We ran r2SCAN with spin-orbit coupling on rhombohedral In2Se2S in R3m and found that its VB-edge spin splitting Δv from r2SCAN is 0.000 meV, its VBM k-linear spin-splitting strength (r2SCAN+SOC) is 0.00 eV Å, its r2SCAN Rashba fraction of the VBM spin texture is 0.00 %, its CBM spin splitting (r2SCAN) is 0.000 meV and its linear spin-splitting coefficient at the conduction band minimum (r2SCAN) is 0.09 eV Å.

We ran r2SCAN with spin-orbit coupling on CdZn4Te4Se in Imm2 and found that its VB-edge spin splitting Δv from r2SCAN is 0.000 meV, its VBM k-linear spin-splitting strength (r2SCAN+SOC) is 0.02 eV Å, its r2SCAN Rashba fraction of the VBM spin texture is 0.00 %, its CBM spin splitting (r2SCAN) is 0.000 meV and its linear spin-splitting coefficient at the conduction band minimum (r2SCAN) is 0.04 eV Å.

When InAl4Sb5 in Imm2 is calculated with r2SCAN with spin-orbit coupling, the VB-edge spin splitting Δv from r2SCAN is 0.000 meV, the VBM k-linear spin-splitting strength (r2SCAN+SOC) is 0.16 eV Å, the r2SCAN Rashba fraction of the VBM spin texture is 63 %, the single-axis spin fraction at the valence band edge in r²SCAN is 98 % and the r2SCAN overall share of valence-band-edge spins along a single axis is 97 %.

We ran r2SCAN with spin-orbit coupling on rhombohedral ScWN3 in R3c and found that its VB-edge spin splitting Δv from r2SCAN is 35 meV, its CBM spin splitting (r2SCAN) is 174 meV and its valley splitting Δv of the valence band edge at the r²SCAN level is 35 meV.

We ran r2SCAN with spin-orbit coupling on tetragonal AgIn3As2S2 in P-4m2 and found that its VB-edge spin splitting Δv from r2SCAN is 0.000 meV, its VBM k-linear spin-splitting strength (r2SCAN+SOC) is 0.25 eV Å, its r2SCAN Rashba fraction of the VBM spin texture is 0.00 %, its CBM spin splitting (r2SCAN) is 0.000 meV and its linear spin-splitting coefficient at the conduction band minimum (r2SCAN) is 0.30 eV Å.

When stannite CuZn2InS4 in I-42m is calculated with r2SCAN with spin-orbit coupling, the VB-edge spin splitting Δv from r2SCAN is 0.000 meV, the VBM k-linear spin-splitting strength (r2SCAN+SOC) is 0.07 eV Å, the r2SCAN Rashba fraction of the VBM spin texture is 0.00 %, the CBM spin splitting (r2SCAN) is 0.000 meV and the linear spin-splitting coefficient at the conduction band minimum (r2SCAN) is 0.02 eV Å.

When triclinic RbSbF5 in P1 is calculated with r2SCAN with spin-orbit coupling, the VB-edge spin splitting Δv from r2SCAN is 1 meV, the VBM k-linear spin-splitting strength (r2SCAN+SOC) is 0.04 eV Å, the r2SCAN Rashba fraction of the VBM spin texture is 0.00 %, the CBM spin splitting (r2SCAN) is 0.000 meV and the linear spin-splitting coefficient at the conduction band minimum (r2SCAN) is 0.03 eV Å.

We ran r2SCAN with spin-orbit coupling on rhombohedral In6WO12 in R-3 and found that its VB-edge spin splitting Δv from r2SCAN is 0.000 meV, its VBM k-linear spin-splitting strength (r2SCAN+SOC) is 0.00 eV Å, its r2SCAN Rashba fraction of the VBM spin texture is 0.00 %, its CBM spin splitting (r2SCAN) is 0.000 meV and its linear spin-splitting coefficient at the conduction band minimum (r2SCAN) is 0.00 eV Å.